First-principles data

According to r2SCAN meta-GGA, rhombohedral LuBiO<sub>3</sub> (R-3) (remark: without LO-TO splitting) has a maximum zone-center phonon frequency (no LO-TO splitting) of 572 cm⁻¹.

According to PET-MAD-S 1.6 (machine-learned potential), tetragonal In<sub>2</sub>Ga<sub>3</sub>As<sub>4</sub>Bi (I-4m2) (remark: without LO-TO splitting) has a maximum zone-center phonon frequency (no LO-TO splitting) of 257 cm⁻¹.

At the r2SCAN meta-GGA level, tetragonal Nb<sub>4</sub>Rh (I4/m) (remark: without LO-TO splitting) shows a maximum zone-center phonon frequency (no LO-TO splitting) of 250 cm⁻¹.

At the N12 level, tetragonal SrMg<sub>2</sub>H<sub>6</sub> (P4/mmm) (at 4 GPa) (remark: without LO-TO splitting) shows a maximum zone-center phonon frequency (no LO-TO splitting) of 1962 cm⁻¹.